Calculated properties

r²SCAN gives Nb2B2C (space group P-3m1) a calculated band gap of 0.00 eV.